Calculated properties

Calculations on C at the coincidence interface of Mo(110) with N-terminated TiN(111) (one solute atom per 0.98 nm², matched at 14:13 surface cells, rotated by 0.8°, TiN strained by 0.2% and -2.7%) with r²SCAN (remark: not checked against measurements; an idealized interface, with no sites tried inside the TiN; the fracture surfaces are metastable) yield an E$_{seg}$^FS, interstitial solute from bulk Mo to the TiN fracture surface (negative = bound) of -1.09 eV.